With PET-MAD-S 1.6 (machine-learned potential), we obtain for CdZn3Te2S2 [Amm2] a polycrystalline shear modulus in the Voigt-Reuss-Hill approximation of 23.55 GPa, an E<sub>Hill</sub> of 61.72 GPa, a frequency of the highest optical mode at Γ in the computed cell of 277.7 cm⁻¹, a mixing enthalpy with respect to Amm2 CdZn<sub>3</sub>S<sub>4</sub> and Amm2 CdZn<sub>3</sub>Te<sub>4</sub> of 54.26 meV atom⁻¹, a Poisson's ratio (Voigt–Reuss–Hill average) of 0.311 and a v<sub>L</sub> (polycrystal) of 4.079 km/s.
Calculations on TaNbRu6 [P4/mmm] with r2SCAN meta-GGA yield a V/N of 15 A^3/atom.
With r²SCAN+D3(BJ), we obtain for ZrSSe [P2<sub>1</sub>/m] ((100) plane strained biaxially by +1.5%) an elastic strain energy of 4.968 meV atom⁻¹ and a ⟨σ<sub>∥</sub>⟩ (tension positive) of 2.133 GPa.
Calculations on Mo3SnS7Te [P3m1] with DFT-LDA yield a theoretical energy gap of 0.0 eV.
With WC, we obtain for HfAuAl [P-6m2] a formation energy per atom of -0.6 eV/atom.
With r2SCAN meta-GGA, we obtain for Rb2SrCd2O4 [C2/m] a formation energy per atom of -1.6 eV/atom.
With EV93, we obtain for K<sub>2</sub>SnPbF<sub>6</sub> [Pm] (remark: doubtful) a m<sub>e</sub>* of 0.91 m0.
With DFT (PBEsol), we obtain for RuPt2CuAl2 [P-4m2] a basal-plane ρλ of 16.54 10⁻¹⁶ Ω m², a product of resistivity and electron mean free path along the c direction of 36.54 10⁻¹⁶ Ω m², a Poisson's ratio (Voigt–Reuss–Hill average) of 0.428, a v<sub>L</sub> (polycrystal) of 4.404 km/s, a transverse elastic wave velocity in the polycrystal of 1.559 km/s and a Debye characteristic temperature from elastic data of 207.4 K.
With PET-OMat-S (machine-learned potential), we obtain for MoMgZn<sub>2</sub> [P4/mmm] a formation energy per atom of 0.1 eV/atom.
Calculations on PbSi<sub>3</sub>CGe<sub>3</sub> [Amm2] (+2.25% (010) biaxial strain, out-of-plane dimension fixed) with HSE12s yield a theoretical energy gap of 0.0 eV.
With WC, we obtain for Ti<sub>2</sub>Au<sub>2</sub>CuZnAl<sub>2</sub> [P-4m2] a density of states within about 0.2 eV of the Fermi energy of 0.672 states/eV per atom.
With WC, we obtain for CaRhCu<sub>4</sub> [F-43m] a V/N of 14 A^3/atom.